Computed values

Compound	Case	Functional	Shortest nonbonded distance from adsorbate Sb to surface O [Å]	Largest change in Sb-H bond length on adsorption [Å]
SbH3 on hydroxylated α-cristobalite SiO2(101) with 4.9 Q3 silanols per nm²	associative (non-dissociative) adsorption at 0.61 nm⁻²	r2SCAN+rVV10	3.52	0.005